Calculations on monoclinic ScSbO₃ (space group C2/m, no. 12) with r2SCAN yield a crystallographic density Dx of 5.072 g/cm3, a mean nearest-neighbor separation of 2.037 Å, a length of lattice vector a of 10.62 Å, a cell length b of 4.021 Å, a c of 6.665 Å and a cell angle beta (conventional cell) of 98.98 degrees.
With r2SCAN, we obtain for tetragonal Ag₃AuNi₂ (space group P4/mmm, no. 123) a crystallographic density Dx of 11.78 g/cm3, a mean nearest-neighbor separation of 2.686 Å, a length of lattice vector a of 2.799 Å, a c of 11.48 Å and a mean first-shell distance at the Ag site of 2.850 Å.
Calculations on KNa2RbAg2Bi2 (space group Pm) with r2SCAN yield a crystallographic density Dx of 5.041 g/cm3, a mean nearest-neighbor separation of 3.152 Å, a length of lattice vector a of 6.482 Å, a cell length b of 6.183 Å, a c of 6.771 Å and a cell angle beta (conventional cell) of 102.5 degrees.
When AgGaSe2 (I-42d) is measured, the density is 5.7 g/cm³ (chalcopyrite, 298 K) and a = 5.992 Å. With r2SCAN, we obtain for chalcopyrite silver selenogallate a crystallographic density Dx of 5.600 g/cm3, a mean nearest-neighbor separation of 2.480 Å, a length of lattice vector a of 6.015 Å, a c of 11.00 Å and an average Ag-site bond length (4 nearest neighbors) of 2.652 Å.
Calculations on cubic MgBa₂SeO₆ (space group Fm3̄m, no. 225) with r2SCAN yield a crystallographic density Dx of 6.223 g/cm3, a mean nearest-neighbor separation of 2.062 Å, a length of lattice vector a of 7.968 Å and an average Mg-site bond length (6 nearest neighbors) of 2.152 Å.
Calculations on tetragonal ordered CdS₀.₆Se₀.₄ (space group I4̄m2, no. 119) with r2SCAN yield a crystallographic density Dx of 5.072 g/cm3, a mean nearest-neighbor separation of 2.581 Å, a length of lattice vector a of 4.233 Å, a c of 29.82 Å and an average Cd-site bond length (4 nearest neighbors) of 2.590 Å.
Calculations on tetragonal Pb₄SbBiO (space group I4mm, no. 107) with r2SCAN yield a crystallographic density Dx of 9.511 g/cm3, a mean nearest-neighbor separation of 2.721 Å, a length of lattice vector a of 4.883 Å, a c of 17.21 Å and a mean first-shell distance at the Pb site of 3.000 Å.
Calculations on monoclinic Cu₂FeCa₃O₆ (space group C2/m, no. 12) with r2SCAN yield a crystallographic density Dx of 4.694 g/cm3, a mean nearest-neighbor separation of 2.035 Å, a length of lattice vector a of 8.346 Å, a cell length b of 5.448 Å, a c of 6.316 Å and a cell angle beta (conventional cell) of 100.5 degrees.
Calculations on trigonal Sc₂H₂FBr₃ (space group P3m1, no. 156) with HSE06+D3 yield a crystallographic density Dx of 4.204 g/cm3, a mean nearest-neighbor separation of 2.324 Å, a length of lattice vector a of 3.496 Å, a c of 13.09 Å and an average F-site bond length (6 nearest neighbors) of 2.305 Å.
Calculations on tetragonal Sn₂Zr (space group I4/mcm, no. 140) with r2SCAN yield a crystallographic density Dx of 6.785 g/cm3, a mean nearest-neighbor separation of 3.016 Å, a length of lattice vector a of 7.236 Å, a c of 6.144 Å and an average Zr-site bond length (10 nearest neighbors) of 3.027 Å.
With r2SCAN, we obtain for beta-NaFeO2-type magnesium tin nitride a crystallographic density Dx of 5.099 g/cm3, a mean nearest-neighbor separation of 2.071 Å, a length of lattice vector a of 5.913 Å, a cell length b of 6.878 Å, a c of 5.477 Å and a mean separation ⟨d⟩ between tin and its 4 closest neighbors of 2.070 Å.
Calculations on rhombohedral ordered K₂S₀.₅Te₀.₅ (space group R3̄m, no. 166) with r2SCAN yield a crystallographic density Dx of 2.210 g/cm3, a mean nearest-neighbor separation of 3.275 Å, a length of lattice vector a of 5.521 Å, a c of 26.98 Å and an average K-site bond length (10 nearest neighbors) of 3.697 Å.
Calculations on rhombohedral GaGePb (space group R3̄m, no. 166) with r2SCAN yield a crystallographic density Dx of 6.905 g/cm3, a mean nearest-neighbor separation of 2.560 Å, a length of lattice vector a of 4.108 Å, a c of 34.51 Å and an average Pb-site bond length (4 nearest neighbors) of 2.748 Å.
With r2SCAN, we obtain for tetragonal Al₄CuAg₃ (space group P4/mmm, no. 123) a crystallographic density Dx of 6.565 g/cm3, a mean nearest-neighbor separation of 2.744 Å, a length of lattice vector a of 2.835 Å, a c of 15.59 Å and an average Cu-site bond length (8 nearest neighbors) of 2.592 Å.
Calculations on MgAl2GeO6 (space group R3) with r2SCAN yield a crystallographic density Dx of 4.540 g/cm3, a mean nearest-neighbor separation of 1.873 Å, a length of lattice vector a of 4.864 Å, a c of 13.22 Å and an average Ge-site bond length (6 nearest neighbors) of 1.904 Å.
With r2SCAN, we obtain for Ni2Bi (space group Fd-3m) a crystallographic density Dx of 11.70 g/cm3, a mean nearest-neighbor separation of 2.686 Å, a length of lattice vector a of 7.183 Å and an average Bi-site bond length (16 nearest neighbors) of 3.011 Å.
With r2SCAN, we obtain for tetragonal ordered Mg₀.₅Cd₀.₂₅Zn₀.₂₅O (space group P4̄m2, no. 115) a crystallographic density Dx of 4.705 g/cm3, a mean nearest-neighbor separation of 2.002 Å, a length of lattice vector a of 3.307 Å, a c of 9.372 Å and an average O-site bond length (4 nearest neighbors) of 2.030 Å.
Calculations on TaMo3CN3 (space group P3m1) with PBEsol yield a crystallographic density Dx of 8.943 g/cm3, a mean nearest-neighbor separation of 1.951 Å, a length of lattice vector a of 3.065 Å, a c of 11.93 Å and an average Mo-site bond length (4 nearest neighbors) of 2.018 Å.
With PBEsol, we obtain for tetragonal ordered AgI₀.₂₅Cl₀.₂₅Br₀.₅ (space group I4̄, no. 82) a crystallographic density Dx of 5.373 g/cm3, a mean nearest-neighbor separation of 2.617 Å, a length of lattice vector a of 6.168 Å, a c of 12.24 Å and an average Ag-site bond length (4 nearest neighbors) of 2.666 Å.
With HSE06, we obtain for tetragonal RbLiS (space group P4₂/mmc, no. 131) a crystallographic density Dx of 2.272 g/cm3, a mean nearest-neighbor separation of 3.091 Å, a length of lattice vector a of 5.072 Å, a c of 7.071 Å and an average Li-site bond length (4 nearest neighbors) of 3.091 Å.
Calculations on cubic GaCoOsTi (space group F4̄3m, no. 216) with r2SCAN yield a crystallographic density Dx of 11.53 g/cm3, a mean nearest-neighbor separation of 2.579 Å, a length of lattice vector a of 5.956 Å and an average Os-site bond length (8 nearest neighbors) of 2.579 Å.
Calculations on RaAl2Br6 (space group R3) with r2SCAN+D3(BJ) yield a crystallographic density Dx of 3.794 g/cm3, a mean nearest-neighbor separation of 2.472 Å, a length of lattice vector a of 7.115 Å, a c of 22.74 Å and a mean separation ⟨d⟩ between aluminum and its 4 closest neighbors of 2.408 Å.
With r2SCAN, we obtain for Pt2PdSn (space group P4/mmm) a crystallographic density Dx of 15.79 g/cm3, a mean nearest-neighbor separation of 2.838 Å, a length of lattice vector a of 4.014 Å, a c of 4.018 Å and an average Sn-site bond length (12 nearest neighbors) of 2.839 Å.
With r2SCAN, we obtain for tetragonal CuPdTi₂ (space group P4/mmm, no. 123) a crystallographic density Dx of 7.386 g/cm3, a mean nearest-neighbor separation of 2.669 Å, a length of lattice vector a of 3.149 Å, a c of 6.023 Å and an average Ti-site bond length (8 nearest neighbors) of 2.689 Å.
Calculations on monoclinic ordered Mg₀.₅Zn₀.₅SiP₂ (space group Cm, no. 8) with HSE06 yield a crystallographic density Dx of 2.792 g/cm3, a mean nearest-neighbor separation of 2.276 Å, a length of lattice vector a of 12.63 Å, a cell length b of 3.762 Å, a c of 6.830 Å and a cell angle beta (conventional cell) of 98.63 degrees.
With r2SCAN, we obtain for cubic Al₃TiN₄ (space group Pm3̄m, no. 221) a crystallographic density Dx of 4.428 g/cm3, a mean nearest-neighbor separation of 2.054 Å, a length of lattice vector a of 4.108 Å, a mean separation ⟨d⟩ between aluminum and its 6 closest neighbors of 2.054 Å and a mean separation ⟨d⟩ between titanium and its 6 closest neighbors of 2.054 Å.
Calculations on LiTaO2 (space group P63/mmc) with r2SCAN yield a crystallographic density Dx of 9.612 g/cm3, a mean nearest-neighbor separation of 2.114 Å, a length of lattice vector a of 2.894 Å, a c of 10.47 Å and an average Ta-site bond length (6 nearest neighbors) of 2.141 Å.
Calculations on W2SiGe (space group P2/m) with r2SCAN yield a crystallographic density Dx of 13.02 g/cm3, a mean nearest-neighbor separation of 2.560 Å, a length of lattice vector a of 2.809 Å, a cell length b of 3.971 Å, a c of 5.441 Å and a cell angle beta (conventional cell) of 100.3 degrees.
With r2SCAN, we obtain for rhombohedral CrHf₂N (space group R3̄m, no. 166) a crystallographic density Dx of 10.94 g/cm3, a mean nearest-neighbor separation of 2.434 Å, a length of lattice vector a of 3.170 Å, a c of 22.14 Å and an average Hf-site bond length (3 nearest neighbors) of 2.241 Å.
Calculations on tetragonal BiGaPt₂Zr₂ (space group I4̄2d, no. 122) with r2SCAN yield a crystallographic density Dx of 11.04 g/cm3, a mean nearest-neighbor separation of 2.685 Å, a length of lattice vector a of 6.359 Å, a c of 12.67 Å and an average Bi-site bond length (4 nearest neighbors) of 2.809 Å.
Calculations on cubic SnIrZrLi (space group F4̄3m, no. 216) with r2SCAN yield a crystallographic density Dx of 10.09 g/cm3, a mean nearest-neighbor separation of 2.797 Å, a length of lattice vector a of 6.459 Å and an average Zr-site bond length (8 nearest neighbors) of 2.797 Å.
Calculations on orthorhombic Al₂In₂NSb₃ (space group Pmm2, no. 25) with r2SCAN yield a crystallographic density Dx of 5.316 g/cm3, a mean nearest-neighbor separation of 2.486 Å, a length of lattice vector a of 4.055 Å, a cell length b of 4.332 Å, a c of 11.79 Å and an average N-site bond length (4 nearest neighbors) of 2.241 Å.